DFT results

Within DFT-PBEsol, NiPtCo6 (P4/nmm) is found to have a net magnetization of 1.4 μB per atom.

Within vdW-DF2, ZrTa2VS8 (P2/m, No. 10) is found to have a density of states within about 0.4 eV of the Fermi energy of 0.463 states/eV per atom, a spin polarization near EF of 33.04 % and a largest local magnetic moment (spin contribution) of 1.504 Bohr magnetons.

Within DFT-PBEsol, Ni3Au4 (I4/mmm, No. 139) (remark: doubtful) is found to have a unit-cell edge length c of 24.46 Å and a maximum first-shell Au–neighbour separation r_max of 2.962 Å.

Within DFT-HSE06, Ba3PtPd8 (R-3m, No. 166) is found to have a density of states within about 0.4 eV of the Fermi energy of 0.482 states/eV per atom.

Within DFT-PBEsol, MnCo2Ni (I-4m2, No. 119) is found to have an atomic volume of 10 Å3/atom.

Within rMS-RPBEl, PtIn7 (Fm-3m, No. 225) (remark: doubtful: it includes the strain energy of another functional's geometry) is found to have an E_f of 0.0 eV per atom.

Within HSE06+D3, C10H8As3O6V (C2, No. 5) (remark: doubtful: it relaxed to a cell whose proportions differ from the given one's by over 8%) is found to have an atomic volume of 13 Å3/atom.

Within DFT-PBEsol, Cd3Dy (I4/mmm) (-1.2% uniaxial strain along [110]) (remark: doubtful: the cells may differ in a second way, such as a distortion that only some of them made, so their differences needn't come from the stated change) is found to have a largest local magnetic moment (spin contribution) of 4.536 Bohr magnetons.